Simulation summary

According to r2SCAN, Pd3Si [Pnma] has a rms displacement along one axis at 298 K (Pd) of 0.081 Å and a rms displacement along one axis at 298 K (Si) of 0.082 Å.
According to r2SCAN, hexagonal BaAs2O6 [No. 193] has a rms displacement along one axis at 298 K (Ba) of 0.082 Å, a rms displacement along one axis at 298 K (As) of 0.064 Å and a rms displacement along one axis at 298 K (O) of 0.081 Å.
At the r2SCAN level, monoclinic CaAs2 [No. 11] shows a rms displacement along one axis at 298 K (Ca) of 0.104 Å and a rms displacement along one axis at 298 K (As) of 0.102 Å.
According to r2SCAN, CuScZrS4 [Imma] has a rms displacement along one axis at 298 K (Cu) of 0.106 Å, a rms displacement along one axis at 298 K (Sc) of 0.089 Å, a rms displacement along one axis at 298 K (Zr) of 0.088 Å and a rms displacement along one axis at 298 K (S) of 0.086 Å.
According to r2SCAN, orthorhombic NbAgS3 [No. 63] has a rms displacement along one axis at 298 K (Ag) of 0.188 Å, a rms displacement along one axis at 298 K (Nb) of 0.067 Å and a rms displacement along one axis at 298 K (S) of 0.080 Å.
According to r2SCAN, HoGaO3 [Pnma] has a rms displacement along one axis at 298 K (Ho) of 0.064 Å, a rms displacement along one axis at 298 K (Ga) of 0.059 Å and a rms displacement along one axis at 298 K (O) of 0.071 Å.
According to r2SCAN, Rh2O3(II)-type gallium oxide has a rms displacement along one axis at 298 K (Ga) of 0.060 Å and a rms displacement along one axis at 298 K (O) of 0.064 Å.
At the r2SCAN level, monoclinic yttrium oxyhydroxide [No. 11] shows a rms displacement along one axis at 298 K (Y) of 0.066 Å, a rms displacement along one axis at 298 K (O) of 0.085 Å and a rms displacement along one axis at 298 K (H) of 0.227 Å.
At the r2SCAN level, tetragonal GaOF [No. 92] shows a rms displacement along one axis at 298 K (Ga) of 0.078 Å, a rms displacement along one axis at 298 K (O) of 0.086 Å and a rms displacement along one axis at 298 K (F) of 0.100 Å.
According to r2SCAN, NaLaTiO4 [P4/nmm] has a rms displacement along one axis at 298 K (Na) of 0.149 Å, a rms displacement along one axis at 298 K (La) of 0.073 Å, a rms displacement along one axis at 298 K (Ti) of 0.067 Å and a rms displacement along one axis at 298 K (O) of 0.103 Å.
According to r2SCAN, tetragonal SnMnSr [No. 129] has a rms displacement along one axis at 298 K (Sr) of 0.104 Å, a rms displacement along one axis at 298 K (Mn) of 0.106 Å and a rms displacement along one axis at 298 K (Sn) of 0.097 Å.
According to r2SCAN, hexagonal potassium hexafluorogermanate [No. 186] has a rms displacement along one axis at 298 K (K) of 0.141 Å, a rms displacement along one axis at 298 K (Ge) of 0.109 Å and a rms displacement along one axis at 298 K (F) of 0.152 Å.